crystal; space group; system; theory; remark; binding energy of interstitial iodine to the vacancy excluding ZPE (positive for attraction) [eV]; E_bind(I_i–vacancy) incl. ZPE (attraction positive) [eV]
TiAl3; I4/mmm; I trapped at a vacancy of Al, the lowest of the inequivalent Al sites, I next to 4 Ti and 8 Al; r2SCAN; "not checked against measurements; the lowest interstitial has a host atom off its site, which may take a high barrier to reach; a lower, broken-up form of the interstitial isn't counted; includes the vacancy's move to another kind of site"; 5.44; 5.44